Calculated properties

formula; system; theory; remark; result
Cr3Si on Si(001), with segregated Au; -; r2SCAN with HSE06 band edges; this method failed its lab check; "electron barrier 0.57 eV; hole barrier 0.55 eV"
LaSi₂ deposited on InAlAs₂(110); -; r2SCAN with HSE06 band edges; "this method failed a lab check: a barrier's change between two contacts on one III–V crystal; this method failed a lab check: a barrier's change between two nitrides or other such compounds on Si or Ge"; "electron barrier 0.33 eV; hole barrier 1.03 eV"
As in place of Si at the interface of NiSi(001) on Si(001); 1.12×10¹⁴ per cm²; r2SCAN meta-GGA; "an idealized interface; this method failed its lab check"; "electron barrier 0.55 eV; hole barrier 0.23 eV"
Ta₃Sn deposited on Si(111); -; r2SCAN with HSE06 band edges; this method failed its lab check; "electron barrier 0.37 eV; hole barrier 0.75 eV"
a-Si₀.₆Mg₀.₄O₁.₆ on top of 4H-SiC; -; r2SCAN with hybrid band edges; "a learned potential made the glass; this method failed a lab check: barrier for electrons"; electron barrier 2.075 eV
MoSi₂ deposited on Si(110), with segregated Sc; -; r2SCAN with HSE06 band edges; this method failed its lab check; "electron barrier 0.45 eV; hole barrier 0.67 eV"
tetragonal Pd₄S(110)/monoclinic Ca₃V₂O₈(100) interface; -; r2SCAN+rVV10 with HSE06 band edges; this method failed a lab check: a barrier's change between two metals on one substrate; "electron barrier 1.14 eV; hole barrier 3.86 eV"
Y in place of Ti at the interface of C54-TiSi2(010) on Si(001); 1.35×10¹⁴ per cm²; HSE06 hybrid DFT; "an idealized interface; the same calculation in r2SCAN failed its lab check"; "electron barrier 0.35 eV; hole barrier 0.80 eV"
H interstitial at the C49-TiSi₂(131)/Si(111) interface; 1.3×10¹⁴ per cm²; HSE06 hybrid DFT; "an idealized interface; the same calculation in r2SCAN failed its lab check"; "electron barrier 0.85 eV; hole barrier 0.30 eV"
CsCl-type YbIn(110)/cubic Mg₂Ge(110) interface; -; r2SCAN+rVV10 with HSE06 band edges; this method failed a lab check: a barrier's change between two metals on one substrate; "electron barrier -0.03 eV; hole barrier 0.45 eV"
P6/mmm YB2(11-20) on P21/c La2Si2O7(011); -; r2SCAN+rVV10 with HSE06 band edges; this method failed a lab check: a barrier's change between two metals on one substrate; "electron barrier 2.98 eV; hole barrier 3.97 eV"
rhombohedral Sb(0001)/orthorhombic Ba₂ZnSb₂(010) interface; -; r2SCAN+rVV10 with HSE06 band edges; this method failed a lab check: a barrier's change between two metals on one substrate; "electron barrier 0.45 eV; hole barrier 0.17 eV"